DFT results

According to r2SCAN, a neutral missing F atom in Ca3SnF2 [Cmcm] (cell size N_atoms = 24) has an average nearest-neighbor outward relaxation at the defect site of 0.001 Å and a largest displacement magnitude among host-lattice atoms of 0.026 Å.
According to r2SCAN, a neutral missing Pt atom (site 1 of 2) in CaPt2 [P6_3/mmc] (cell size N_atoms = 36) has an average nearest-neighbor outward relaxation at the defect site of 0.004 Å and a largest displacement magnitude among host-lattice atoms of 0.020 Å.
According to PBEsol, a neutral missing Si atom (site 5 of 11) in Ge4Si11C [Cm] (cell size N_atoms = 32) has an average nearest-neighbor outward relaxation at the defect site of -0.387 Å and a largest displacement magnitude among host-lattice atoms of 1.046 Å.
According to r2SCAN, a neutral missing W atom (next to 9 Nb and 5 W) in Nb4W3 [P1] (cell size N_atoms = 35) has an average nearest-neighbor outward relaxation at the defect site of -0.024 Å and a largest displacement magnitude among host-lattice atoms of 0.093 Å.
According to r2SCAN, a neutral Fr vacancy in FrMnBr3 [P63/mmc] (30-atom cell) (remark: not the ground state) has an average nearest-neighbor outward relaxation at the defect site of 0.040 Å and a largest displacement magnitude among host-lattice atoms of 0.061 Å.
According to r2SCAN, a neutral missing Si atom (5-fold site) in YIrPtSi2 [P4/nmm] (cell size N_atoms = 40) has an average nearest-neighbor outward relaxation at the defect site of 0.029 Å and a largest displacement magnitude among host-lattice atoms of 0.215 Å.
According to PBEsol, a neutral F vacancy (site 3 of 3) in FrY2F7 [Cmmm] (30-atom cell) has an average nearest-neighbor outward relaxation at the defect site of -0.020 Å and a largest displacement magnitude among host-lattice atoms of 0.113 Å.
According to r2SCAN+rVV10, a neutral missing N atom in MnN2Cl2 [C2/m] (cell size N_atoms = 35) (remark: not the ground state) has an average nearest-neighbor outward relaxation at the defect site of -0.465 Å and a largest displacement magnitude among host-lattice atoms of 0.465 Å.
At the PBEsol level, a neutral missing In atom (next to 11 In and 1 Sr) in SrIn8 [I4/mmm] (cell size N_atoms = 27) shows an average nearest-neighbor outward relaxation at the defect site of -0.034 Å and a largest displacement magnitude among host-lattice atoms of 0.666 Å.
At the r2SCAN level, a neutral missing Nb atom (site 3 of 5) in Nb11W [Immm] (cell size N_atoms = 36) (remark: doubtful: the result may have an error that comes from the set-up or the analysis) shows an average nearest-neighbor outward relaxation at the defect site of -0.044 Å.
According to HSE06, neutral Ca on the Ba site in ordered Ba0.8Ca0.2F2 [I4/m] (cell size N_atoms = 30) has an average nearest-neighbor outward relaxation at the defect site of -0.176 Å and a largest displacement magnitude among host-lattice atoms of 0.266 Å.
At the r2SCAN level, a neutral Pt vacancy (site 5 of 5) in VPt14Ni [P4/mmm] (32-atom cell) shows an average nearest-neighbor outward relaxation at the defect site of -0.062 Å and a largest displacement magnitude among host-lattice atoms of 0.098 Å.